HSE06-D3(BJ)//r²SCAN+rVV10 run on bare surface of noncrystalline InGaZnO₄, etch step Br2(g) → Br (on 1 In and 1 Zn) + Br (on 1 O) (Br2 breaking its Br-Br bond), 1.16 nm² cell (remark: not checked against measurements; one patch of a glass that a learned potential made) finished: adsorption energy before reaction (negative if bound) = -1.39 eV, reaction energy (from the separated reactants to the product) = -1.14 eV
LAK on r²SCAN geometries run on Ga-Zn-O in the amorphous phase (Ga:Zn at. ratio 5:1), O atom (neighbours Ga at 1.86 Å (which has 4 O), Ga at 1.90 Å (4 O), Ga at 2.08 Å (5 O); 1.71 Å from the defect) at an O vacancy (charge +1; the missing O was bonded to 2 Ga and 1 Zn; nearest metals Ga at 1.7 Å, Ga at 2.5 Å, Zn at 2.8 Å, Ga at 3.4 Å and Ga at 3.6 Å) (remark: a learned potential made the glass; it may ionize in a larger cell; this form is never the stable one in HSE06) finished: net s spin on the atom (in its PAW sphere) = 0.014 electrons, net p spin on the atom (in its PAW sphere) = 0.045 electrons